Crystal	Space group	System	Functional	Remark	Result
MgSnS2	-	freestanding sheet	LDA	-	hole eff. mass (directional harmonic avg.) 1.268 m₀
trigonal MgSiN2	P3m1	+1% biaxial strain in the (0001) plane	PBE	-	εzz (z normal to the (0001) plane) -0.414 %
Ta2Ru3Co3	Pmmm	+2.25% shear strain between [010] and [100]	PBEsol	-	N(E) within ~0.2 eV of EF 1.106 states/eV per atom
orthorhombic Fe6CoNi	Amm2	+0.5% biaxial strain in the (001) plane	PET-OMat-S (machine-learned potential)	-	average volume per atom 11.6 Å³/atom
tetragonal Li2TiMoO6	P4/mmm	at 20 GPa	PBE	-	volumetric strain -8.805 %
CuTe	-	freestanding sheet, +1% biaxial strain in its plane	PET-OMAD-S (machine-learned potential)	without LO-TO splitting	highest-frequency Γ mode without LO–TO splitting 201 cm⁻¹
tetragonal Ba2AlTaO6	P4/mmm	-	PBE	-	formation energy from the elements -2.93 eV atom⁻¹
monoclinic Ga5AlP4As2	Cm	-4.5% biaxial strain in the (100) plane, other dimensions held	PBEsol	-	average distance from each atom to its closest neighbor 2.302 Å; minimum first-shell distance around As 2.358 Å; longest center-to-vertex distance in the As coordination polyhedron 2.368 Å